Computed values

## low-density a-InGaZnO4 model with ρ = 5.53 g·cm⁻³, O atom (of a hydroxyl; neighbours In at 2.10 Å (which has 5 O), In at 2.10 Å (6 O); H at 0.990 Å; 0.99 Å from the defect) at interstitial H (charge +1; as a hydroxyl; nearest metals Ga at 2.5 Å, In at 2.7 Å, In at 2.7 Å, In at 2.8 Å and Zn at 3.1 Å)
LAK with a full core hole on r2SCAN geometries results
remark: such values missed their lab check; a learned potential made the glass
shift of the onset of the O K-edge absorption (relative to the same atom without the defect): 1.26 eV
shift of the centroid of the O K-edge absorption (relative to the same atom without the defect): 1.21 eV

## amorphous In-Ga-Zn-O (In:Ga:Zn = 5:1:3), O atom (neighbours Ga at 1.90 Å (which has 5 O), Zn at 2.16 Å (4 O), In at 2.16 Å (5 O), Zn at 2.17 Å (5 O); 2.49 Å from the defect) at an O vacancy (charge +2; the missing O was bonded to 3 In and 1 Ga; nearest metals In at 2.3 Å, In at 2.3 Å, Ga at 2.5 Å, In at 2.6 Å and In at 3.4 Å)
r2SCAN with half a core hole results
remark: such values missed their lab check; a learned potential made the glass
shift of the onset of the O K-edge absorption (relative to the same atom without the defect): -0.11 eV
shift of the centroid of the O K-edge absorption (relative to the same atom without the defect): -0.43 eV

## amorphous In-Ga-Zn-O (In:Ga:Zn = 1:3:2), O atom (of a hydroxyl; neighbours Ga at 1.89 Å (which has 4 O), Zn at 2.10 Å (4 O); H at 0.970 Å; 0.97 Å from the defect) at interstitial H (charge +1; as a hydroxyl; nearest metals Ga at 2.3 Å, Zn at 2.4 Å, Ga at 3.3 Å, Zn at 3.3 Å and Zn at 3.4 Å)
LAK with a full core hole on r2SCAN geometries results
remark: such values missed their lab check; a learned potential made the glass
shift of the onset of the O K-edge absorption (relative to the same atom without the defect): 1.44 eV
shift of the centroid of the O K-edge absorption (relative to the same atom without the defect): 0.62 eV

## amorphous In-Ga-Zn-O (In:Ga:Zn = 2:1:2), O atom (neighbours Zn at 1.96 Å (which has 4 O), In at 2.08 Å (5 O), In at 2.09 Å (6 O); 3.01 Å from the defect) at an O vacancy (charge 0; the missing O was bonded to 1 In and 2 Ga; nearest metals Ga at 1.6 Å, Ga at 1.6 Å, In at 2.7 Å, Ga at 3.2 Å and Zn at 3.3 Å)
r2SCAN with a full core hole results
remark: such values missed their lab check; a learned potential made the glass
shift of the onset of the O K-edge absorption (relative to the same atom without the defect): -0.16 eV
shift of the centroid of the O K-edge absorption (relative to the same atom without the defect): 0.07 eV

## amorphous In-Ga-Zn-O (In:Ga:Zn = 4:2:3), O atom (neighbours Zn at 1.94 Å (which has 4 O), Ga at 2.06 Å (5 O), Zn at 2.12 Å (5 O), In at 2.30 Å (5 O); 3.25 Å from the defect) at an O vacancy (charge 0; the missing O was bonded to 3 In and 1 Zn; nearest metals In at 1.8 Å, Zn at 1.8 Å, In at 2.5 Å, In at 3.1 Å and Zn at 3.6 Å)
LAK with a full core hole on r2SCAN geometries results
remark: such values missed their lab check; a learned potential made the glass
shift of the onset of the O K-edge absorption (relative to the same atom without the defect): 0.17 eV
shift of the centroid of the O K-edge absorption (relative to the same atom without the defect): -0.04 eV

## amorphous In2O3, O atom (of those within 4 Å) whose 1s level changes most at an O vacancy (charge +2)
r2SCAN with half a core hole results
remark: such values missed their lab check; a learned potential made the glass; some sites aren't minima in HSE06; some sites include a lasting rearrangement of the glass
shift of the onset of the O K-edge absorption (relative to the same atom without the defect, mean over 16 sites): -0.22 eV
shift of the onset of the O K-edge absorption (relative to the same atom without the defect, lowest of 16 sites): -0.71 eV
shift of the onset of the O K-edge absorption (relative to the same atom without the defect, highest of 16 sites): 0.15 eV
scatter (1σ) of the shift of the onset of the O K-edge absorption (over 16 sites): 0.30 eV
shift of the onset of the O K-edge absorption (relative to the same atom without the defect, mean over the 9 sites where it's bonded to 3 In): -0.25 eV
shift of the onset of the O K-edge absorption (relative to the same atom without the defect, mean over the 7 sites where it's bonded to 4 In): -0.19 eV

## amorphous In-Ga-Zn oxide (In:Ga:Zn = 1:2:1), O atom (of a hydroxyl; neighbours Ga at 1.90 Å (which has 4 O), Ga at 1.97 Å (5 O); H at 0.971 Å; 0.97 Å from the defect) at interstitial H (charge +1; as a hydroxyl; nearest metals Ga at 2.4 Å, Ga at 2.4 Å, Zn at 2.4 Å, Ga at 2.7 Å and Zn at 2.8 Å)
r2SCAN with half a core hole results
remark: such values missed their lab check; a learned potential made the glass
shift of the onset of the O K-edge absorption (relative to the same atom without the defect): 1.97 eV
shift of the centroid of the O K-edge absorption (relative to the same atom without the defect): 1.30 eV

## amorphous In-Ga-Zn-O (In:Ga:Zn = 2:1:1), O atom (of a hydroxyl; neighbours Ga at 2.12 Å (which has 6 O), In at 2.18 Å (6 O), In at 2.33 Å (6 O); H at 0.978 Å; 0.98 Å from the defect) at interstitial H (charge +1; as a hydroxyl; nearest metals In at 2.6 Å, In at 2.8 Å, Ga at 2.8 Å, In at 2.9 Å and Ga at 3.1 Å)
r2SCAN with a full core hole results
remark: such values missed their lab check; a learned potential made the glass
shift of the onset of the O K-edge absorption (relative to the same atom without the defect): 2.21 eV
shift of the centroid of the O K-edge absorption (relative to the same atom without the defect): 0.80 eV

## amorphous In-Ga-Zn-O (In:Ga:Zn = 1:3:6), O atom (neighbours Zn at 1.82 Å (which has 4 O), Zn at 1.89 Å (4 O), Zn at 1.91 Å (4 O); 2.63 Å from the defect) at an O vacancy (charge +2; the missing O was bonded to 1 Ga and 2 Zn; nearest metals Zn at 1.9 Å, Ga at 2.4 Å, Zn at 2.5 Å, Ga at 2.8 Å and Zn at 3.6 Å)
LAK with a full core hole on r2SCAN geometries results
remark: such values missed their lab check; a learned potential made the glass
shift of the onset of the O K-edge absorption (relative to the same atom without the defect): -1.20 eV
shift of the centroid of the O K-edge absorption (relative to the same atom without the defect): 0.18 eV

## amorphous In-Ga-Zn-O (In:Ga:Zn = 1:1:4), O atom (neighbours Ga at 1.87 Å (which has 4 O), Zn at 1.95 Å (4 O), Zn at 2.03 Å (5 O), Zn at 2.20 Å (5 O); 3.74 Å from the defect) at an O vacancy (charge +2; the missing O was bonded to 1 In, 1 Ga and 1 Zn; nearest metals Ga at 1.9 Å, In at 2.1 Å, Zn at 2.3 Å, Zn at 3.2 Å and Zn at 3.3 Å)
r2SCAN with a full core hole results
remark: such values missed their lab check; a learned potential made the glass; includes a lasting rearrangement of the glass
shift of the onset of the O K-edge absorption (relative to the same atom without the defect): 0.48 eV
shift of the centroid of the O K-edge absorption (relative to the same atom without the defect): -0.26 eV

## amorphous indium gallium oxide with an atomic In:Ga ratio of 1:1, O atom (of a hydroxyl; neighbours In at 2.18 Å (which has 6 O), In at 2.19 Å (6 O); H at 0.981 Å; 0.98 Å from the defect) at interstitial H (charge +1; as a hydroxyl; nearest metals In at 2.7 Å, In at 2.7 Å, In at 2.7 Å, Ga at 3.0 Å and In at 3.3 Å)
r2SCAN with half a core hole results
remark: such values missed their lab check; a learned potential made the glass
shift of the onset of the O K-edge absorption (relative to the same atom without the defect): 1.78 eV
shift of the centroid of the O K-edge absorption (relative to the same atom without the defect): 1.54 eV

## amorphous Ga2O3, O atom (neighbours Ga at 1.78 Å (which has 4 O), Ga at 1.78 Å (4 O); 3.63 Å from the defect) at an O vacancy (charge 0; the missing O was bonded to 3 Ga; nearest metals Ga at 1.3 Å, Ga at 1.7 Å, Ga at 2.4 Å, Ga at 3.3 Å and Ga at 3.7 Å)
r2SCAN with half a core hole results
remark: such values missed their lab check; a learned potential made the glass
shift of the onset of the O K-edge absorption (relative to the same atom without the defect): -1.01 eV
shift of the centroid of the O K-edge absorption (relative to the same atom without the defect): -0.12 eV

## amorphous indium zinc oxide with an atomic In:Zn ratio of 1:3, O atom (neighbours Zn at 2.02 Å (which has 4 O), Zn at 2.04 Å (4 O), Zn at 2.05 Å (4 O), In at 2.20 Å (5 O); 2.07 Å from the defect) at an O vacancy (charge +2; the missing O was bonded to 1 In and 3 Zn; nearest metals Zn at 1.9 Å, In at 2.6 Å, Zn at 2.7 Å, Zn at 2.7 Å and Zn at 3.1 Å)
r2SCAN with half a core hole results
remark: such values missed their lab check; a learned potential made the glass
shift of the onset of the O K-edge absorption (relative to the same atom without the defect): 0.53 eV
shift of the centroid of the O K-edge absorption (relative to the same atom without the defect): -0.42 eV

## amorphous In-Ga-Zn-O (In:Ga:Zn = 5:1:6), O atom (neighbours In at 2.02 Å (which has 5 O), In at 2.19 Å (6 O), In at 2.20 Å (7 O); 2.93 Å from the defect) at an O vacancy (charge +2; the missing O was bonded to 1 In and 3 Zn; nearest metals Zn at 1.8 Å, Zn at 2.4 Å, Zn at 2.5 Å, Zn at 2.9 Å and In at 3.2 Å)
LAK with a full core hole on r2SCAN geometries results
remark: such values missed their lab check; a learned potential made the glass
shift of the onset of the O K-edge absorption (relative to the same atom without the defect): -0.17 eV
shift of the centroid of the O K-edge absorption (relative to the same atom without the defect): -0.18 eV

## amorphous indium gallium oxide with an atomic In:Ga ratio of 3:1, O atom (neighbours Ga at 1.84 Å (which has 4 O), In at 2.08 Å (5 O), In at 2.13 Å (5 O); 2.16 Å from the defect) at an O vacancy (charge +2; the missing O was bonded to 4 In; nearest metals In at 2.3 Å, In at 2.3 Å, In at 2.5 Å, In at 3.0 Å and In at 3.2 Å)
r2SCAN with half a core hole results
remark: such values missed their lab check; a learned potential made the glass; includes a lasting rearrangement of the glass
shift of the onset of the O K-edge absorption (relative to the same atom without the defect): -0.32 eV
shift of the centroid of the O K-edge absorption (relative to the same atom without the defect): -0.43 eV

## amorphous indium zinc oxide with an atomic In:Zn ratio of 1:1, O atom (neighbours Zn at 2.06 Å (which has 4 O), Zn at 2.07 Å (5 O), In at 2.07 Å (5 O), In at 2.19 Å (5 O); 2.52 Å from the defect) at an O vacancy (charge +2; the missing O was bonded to 3 In and 1 Zn; nearest metals Zn at 2.1 Å, In at 2.4 Å, In at 2.6 Å, In at 2.7 Å and Zn at 2.8 Å)
r2SCAN with half a core hole results
remark: such values missed their lab check; a learned potential made the glass
shift of the onset of the O K-edge absorption (relative to the same atom without the defect): -0.43 eV
shift of the centroid of the O K-edge absorption (relative to the same atom without the defect): -0.28 eV